Calculated properties

spin-polarized r2SCAN+rVV10 on geometries relaxed without spin gives a parallel-plate capacitor of wurtzite-type Al₀.₆₇Sc₀.₃₃N(0001) with both Pt(111) plates grounded (8 cation planes thick, ordered alloy with zigzag chains of the rarer cation, fcc Pt strained to fit the film, abrupt single-domain model, with 1/3 H added for each outermost cation at its top interface, polarized away from the top interface) (remark: not checked against measurements; includes any change in the interface's reconstruction) an energy change from the stoichiometric interface (relative to H2 at 0 K, uncorrected) of -0.55 eV per H added.

PBEsol on r2SCAN+rVV10 geometries gives a shorted capacitor of polar (Pca21) Hf0.5Zr0.5O2 (001) between Mo(110) electrodes (8 cation planes thick, ordered alloy, bcc Mo strained to fit the film, abrupt single-domain model, polarization counted from cubic fluorite, with 1/2 H added for each outermost cation at its top interface, polarized away from the top interface) (remark: not checked against measurements; includes any change in the interface's reconstruction) an energy change from the stoichiometric interface (relative to H2 at 0 K, uncorrected) of -0.48 eV per H added.